DFT (PBEsol) predicts that W₂MoS₆O₃ in #65 has a volume of 22.6 Å³/atom.
DFT (PBE) gives the point defect Pt_{Cu} in AuCuSb₂ (gold copper antimonide) in #164 (substitution level 1/9) (remark: doubtful: the average over energy may be far from the value at the Fermi level itself, and can even change the other way) a density of states within about 0.4 eV of the Fermi level of 0.378 states/eV per atom.
RPBE gives a (110)-oriented surface of TaNbC₂ (tantalum niobium carbide) in #123 (thickness t = 8.9 Å) a density of states within about 0.2 eV of the Fermi level of 0.364 states/eV per atom.
PBE0@PBE gives a (112̄0)-oriented surface of wurtzite cadmium(II) selenide in #186 (thickness t = 8.6 Å) a calculated band gap of 3.06 eV. In the lab, bulk CdSe (P63mc) shows a band gap of 1.74 eV (300 K).
DFT (PBEsol) gives the point defect Ga_{Cd} (next to 4 Te) in Mg₂Cd₂STe₃ in #25 (substitution level 1/8) (remark: doubtful) a substitution energy of 0.85 eV.
PET-OMAD-S+D3(BJ) (machine-learned potential) gives diphosphorus triselenide (P₂Se₃) in #14 a volume of 20.8 Å³/atom.
vdW-DF-cx gives a neutral C interstitial in Ti3MoAl8 in Imm2 (24-atom cell, from the pure elements) (remark: doubtful: it includes the strain energy of another functional's geometry) a formation energy of 0.06 eV.
SevenNet-0 (machine-learned potential) predicts that Ga₃Al₂Sb₅ (gallium aluminum antimonide) in #160 has a formation energy of -0.16 eV/atom.
GFN1-xTB (tight binding) predicts that the point defect In_{Mo} in TiMoS₄ (titanium molybdenum sulfide) in #187 (substitution level 1/4) (remark: doubtful: it relaxed to a cell whose proportions differ from the given one's by over 8%) has a density of states within about 0.4 eV of the Fermi level of 0.778 states/eV per atom.
DFT-LDA gives a (100)-oriented surface of Zn₅Se₄Te in #119 (thickness t = 6.2 Å) an ionization energy of 5.50 eV.
PW91 gives a (110)-oriented surface of zincblende gallium monophosphide (thickness t = 9.6 Å) a calculated band gap of 1.08 eV. When bulk GaP (F-43m) is measured, the band gap is 2.24 eV (300 K).
PBE+D4 gives a neutral H vacancy (12-fold site) in Sr2H3I in P-3m1 (24-atom cell, from the pure elements) a formation energy of 1.25 eV.
PBE+D3(BJ) predicts that an atomically thin sheet of TaMoSe₄ (tantalum molybdenum selenide) in #8 (2-layer stack) has a density of states within about 0.2 eV of the Fermi level of 0.592 states/eV per atom.
PET-OMAD-S+D3(BJ) (machine-learned potential) gives Ga5P2As3 in Imm2 a bulk modulus of 75 GPa.
DFT (PBEsol) predicts that a (112̄0)-oriented surface of HgZnSe₂ (mercury zinc selenide) in #156 (thickness t = 4.1 Å) has a surface energy of 0.19 J/m2.
DFT (PBEsol) predicts that a (100)-oriented surface of Al₅PAs₄ in #44 (thickness t = 8.0 Å) has a calculated band gap of 1.14 eV.